1. a-InGaZnO₄ at a low density of 5.53 g/cm³, O atom (bonded to 1 In, 1 Ga and 2 Zn; 3.29 Å from the defect) at interstitial H (charge +1; as a hydroxyl; nearest metals Zn at 2.3 Å, Ga at 2.4 Å, Zn at 2.8 Å, Zn at 2.9 Å and Zn at 3.1 Å): HSE06 on r2SCAN geometries (remark: such values missed their lab check; a learned potential made the glass; the sign means little, as η is near 1) C_Q(¹⁷O) 2.81 MHz